Computed values

Task: estimate the r2SCAN+rVV10 result for CaMnSb2 [P4/nmm, #129] (remark: In frozen waves, with the same functional and other k-points, the mode nearest to the one at 125i cm⁻¹ lies at 73i, so that frequency is doubtful).
Answer: elastic bulk modulus 43 GPa

Task: estimate the DFT-r2SCAN result for Remeika phase Y3Co4Ge13.
Answer: elastic bulk modulus 114 GPa